Calculated properties

| compound | space group | system | method | result | measured |
|---|---|---|---|---|---|
| AgCuAl₂Se₄ | I-4 | (102) face | r²SCAN | surface energy γ 0.49 J/m2 | - |
| ordered Cd₀.₂Zn₀.₈Se | I-4m2 | - | r2SCAN+rVV10 | largest longitudinal-mode acousto-optic figure of merit 7.12 10⁻¹⁵ s³/kg; largest Brillouin scattering figure of merit n⁷p²/ρv 29.7 10⁻⁹ m² s/kg; pressure derivative of the average refractive index (dn/dP) -3.45 10⁻³ per GPa; maximum stress-optic constant C 24.4 per TPa | - |
| Ga₂Si₂O₇ | P2₁/c | - | HSE06, of the electrons alone, at long wavelengths | birefringence 0.031; index of refraction 1.711 | - |
| B2 YAl | - | - | r²SCAN | density 4.12 g/cm³; ΔE vs. competing phases 41 meV/atom; cohesion energy 4.29 eV/atom; electronic density of states at the Fermi level N(EF) 0.32 per eV per atom | YAl (Cmcm): density = 3.921 g/cm³ (X-ray density) |
| Zr2Mo2C3 | C2/m | - | r2SCAN, quasi-harmonic to first order | r²SCAN orientation-averaged coefficient of linear thermal expansion at 300 K 5.3 ×10⁻⁶ K⁻¹; average linear thermal expansion coefficient from 300 to 1000 K calculated with r2SCAN 6.36 ×10⁻⁶ K⁻¹; average Grüneisen parameter at 300 K (r2SCAN) 1.35; (∂P/∂T)_V at 300 K (r2SCAN) 3.26 MPa/K | - |
| Na₄GaAl₂Si₃O₁₂Cl | Cc | (111) face | r²SCAN | surface energy γ 1.08 J/m2 | - |
| Hf4TaN4 | I4/m | - | r2SCAN+rVV10, from the optical spectrum | ωp,intra 3.72 eV | - |
| Pd₆Ag₃Te | C2/m | temperature: 300 | Boltzmann equation in r2SCAN | average relative linewidth ⟨Γ/ω⟩ at 300 K from the r2SCAN phonon Boltzmann equation 7.03 %; r2SCAN BTE coherent share of κ_lat at 300 K 33.57 % | - |